Calculated properties

Crystal & Symmetry & experiment & Method & Computed Eg (direct) [eV] \\
\hline
γ-InSe & R3m & smallest direct gap 1.35 eV (rhombohedral) & HSE06+D3(BJ) & 1.163 \\